Computed values

At the transition-state theory on HSE06-D3(BJ)//r²SCAN+rVV10 level, the reaction N-H* + Ru(PhEt)(Et-chd) → N-Ru(Et-chd)(PhEt·H)* (Ru(PhEt)(Et-chd) = (1-ethyl-1,4-cyclohexadiene)(ethylbenzene)ruthenium) at a full inhibitor layer of butanal (bound by butanal → C4H8O*; 0.9 per nm²) on amorphous Si3N4 with 4.3×10¹⁴ cm⁻² NH2 and 4.3×10¹⁴ cm⁻² NH (surface cell area 1.16 nm², p = 10 Pa) (remark: not checked against measurements; an unconfirmed saddle; its edge-sharing tetrahedra may be unusually reactive; one patch of a glass that a learned potential made; the product can fall back, so it assumes a further step that takes 1 s; the slab has a lower form; with estimated vibrations) shows a log₁₀ of the net reaction rate per surface site (s⁻¹) at 150 °C, side reactions ignored of -17.2, a log₁₀ of the net reaction rate per surface site (s⁻¹) at 250 °C, side reactions ignored of -16.9 and a log₁₀ of the net reaction rate per surface site (s⁻¹) at 350 °C, side reactions ignored of -16.7.

At the transition-state theory on r²SCAN+rVV10 level, the reaction O-[C5H13O2Si]* + Hf(OtBu)4 → O-Hf(OtBu)3* + [C5H13O2Si]OtBu (Hf(OtBu)4 = tetrakis(tert-butoxo)hafnium) at a full inhibitor layer of trimethoxy(propyl)silane (bound by Si(nPr)(OMe)3 + H* → SiC5H13O2* + CH4O; 2.8 per nm²), less one molecule per cell, on a-SiO2 with a surface OH coverage of 4.1 per nm² (surface cell area 1.45 nm², p = 10 Pa) (remark: not checked against measurements; an unconfirmed saddle; crowded by its periodic images; one patch of a glass that a learned potential made; the separated products may be too high; the slab has a lower form; with estimated vibrations) shows a log₁₀ of the net reaction rate per surface site (s⁻¹) at 150 °C, side reactions ignored of -25.6, a log₁₀ of the net reaction rate per surface site (s⁻¹) at 250 °C, side reactions ignored of -22.5 and a log₁₀ of the net reaction rate per surface site (s⁻¹) at 350 °C, side reactions ignored of -20.3.

According to transition-state theory on optB88-vdW//r²SCAN+rVV10, the reaction [C5H5N]* + MoO2Cl2 → [C5H5N]·MoO2Cl2 at a full inhibitor layer of pyridine (bound by pyridine → pyridine*; 0.9 per nm²) on a-Al2O3 with a surface OH coverage of 7.2 per nm² (surface cell area 1.11 nm², p = 10 Pa) (remark: not checked against measurements; one patch of a glass that a learned potential made; the slab has a lower form; with estimated vibrations) has a log₁₀ of the net reaction rate per surface site (s⁻¹) at 250 °C, side reactions ignored of -3.5, a log₁₀ of the net reaction rate per surface site (s⁻¹) at 400 °C, side reactions ignored of -0.6 and a log₁₀ of the net reaction rate per surface site (s⁻¹) at 550 °C, side reactions ignored of -0.4.

According to transition-state theory on optB88-vdW//r²SCAN+rVV10, the reaction HfCp2Cl2 → C10H9Cl2Hf* + H* (by C-H scission; HfCp2Cl2 = dichlorobis(cyclopentadienyl)hafnium) at a full inhibitor layer of (dimethylamino)trimethylsilane (bound by SiMe3(NMe2) → SiC5H14N* + ½ H2; 1.9 per nm²) on bare Ru(0001) (1.57 nm² cell, gas at 10 Pa) (remark: not checked against measurements; an unconfirmed saddle; assumes that the H is carried off; the inhibitors move aside, over an unknown barrier; with estimated vibrations) has a log₁₀ of the net reaction rate per surface site (s⁻¹) at 150 °C, side reactions ignored of 2.6, a log₁₀ of the net reaction rate per surface site (s⁻¹) at 250 °C, side reactions ignored of 1.8 and a log₁₀ of the net reaction rate per surface site (s⁻¹) at 350 °C, side reactions ignored of 1.3.

According to transition-state theory on optB88-vdW//r²SCAN+rVV10, the reaction Hf(MeCp)2Me(OMe) → Hf(MeCp)2(OMe)* + Me* (Hf(MeCp)2Me(OMe) = methoxo(methyl)bis(methylcyclopentadienyl)hafnium) at a full inhibitor layer of acetylacetone (enol) (bound by Hacac → C5H7O2* + ½ H2; 2.7 per nm²) on bare W(110) (1.48 nm² cell, gas at 10 Pa) (remark: not checked against measurements; a higher saddle may lie on the way; from a constrained structure, not a true saddle; the inhibitors move aside, over an unknown barrier; the product can fall back, so it assumes a further step that takes 1 s; with estimated vibrations) has a log₁₀ of the net reaction rate per surface site (s⁻¹) at 150 °C, side reactions ignored of -26.4, a log₁₀ of the net reaction rate per surface site (s⁻¹) at 250 °C, side reactions ignored of -23.3 and a log₁₀ of the net reaction rate per surface site (s⁻¹) at 350 °C, side reactions ignored of -22.3.

At the transition-state theory on ωB97M-V//r²SCAN+rVV10 level, the reaction C4H12NOSi* + H* → C4H13NOSi at a full inhibitor layer of bis(dimethylamino)dimethylsilane (bound by SiMe2(NMe2)2 + H* → SiC4H12N* + C2H7N; 1.7 per nm²) on amorphous HfO2 with 6.7 OH per nm² (1.19 nm² cell) (remark: r2SCAN+rVV10 missed its lab check on layers' densities and losses; one patch of a glass that a learned potential made) shows a log₁₀ of the net reaction rate per surface site (s⁻¹) at 150 °C, side reactions ignored of -11.9, a log₁₀ of the net reaction rate per surface site (s⁻¹) at 250 °C, side reactions ignored of -6.0, a log₁₀ of the net reaction rate per surface site (s⁻¹) at 350 °C, side reactions ignored of -2.0 and a log₁₀ of the net reaction rate per surface site (s⁻¹) at 450 °C, side reactions ignored of 0.9.